formula; symmetry; case; functional; remark; result
keatite (SiO2); P43212; F substituting for O (site 1 of 3), 1 in 24; r2SCAN+rVV10; doubtful: differences from other cells or methods may come from unequal k-meshes, smearings or other settings; largest spin moment on one atom 0.282 μB
CaMgLa₄Se₅S; Pm; -; PET-OMat-S (machine-learned potential); -; "transverse speed of sound in a polycrystal 2.322 km/s; elastic Debye temperature 258.7 K"
Ru2CoNi2Al3; R3m; (11-20) surface, 6.1 Å film; DFT-PBEsol; -; "density of states within about 0.2 eV of the Fermi level 0.904 states/eV per atom; spin polarisation near the Fermi level -32.55 %; largest spin moment on one atom 1.817 μB"
Ti₂TaMoPt₄Al₈; Fmm2; -; EAM (force field); -; volume 16.2 Å³ per atom
zirconium vanadium telluride Zr₆VTe₂; P6̄2m; -; DFT-r2SCAN; -; density of states within about 0.4 eV of the Fermi level 0.832 states/eV per atom
HfGeO₄; I4₁/a; O-site H (H_O), substitution level 1/16; DSH; -; "calculated widest gap near the Fermi level 3.440 eV; calculated gap between filled and empty levels 2.282 eV; net spin moment of the cell 1 μB; largest spin moment on one atom 0.340 μB"
Ta-Zn-Al compound Ta₂Zn₃Al₃; Pmmm; Zn-site In (In_Zn) (next to 4 Al, 4 Ta and 4 Zn), substitution level 1/12; TM; doubtful: it includes the strain energy of another functional's geometry; substitution energy 0.98 eV
magnesium yttrium hafnium oxide MgY₂HfO₆; R3; -; DFT-r2SCAN; -; "lattice constant a 5.545 Å; lattice constant c 14.30 Å"
hafnium gallium nitride Hf₂GaN; R3m; -; r2SCAN+D3(BJ)-ATM; -; calculated band gap 0.00 eV
K₂MnI₂Cl₄; I4/mmm; -; DFT-r2SCAN; doubtful: the gap is so narrow that the bands may be inverted; hole mass (harmonic mean over directions) 1.275 m_e
In₄Al₇GeAs₁₀Sb₂; Pm; near pair; DFT-r2SCAN; -; shortest distance between the two Ge atoms 4.179 Å
BiSbSe3; Pmn21; sheet, 1 layer; r2SCAN+D4; -; mean electron mass 0.16 electron masses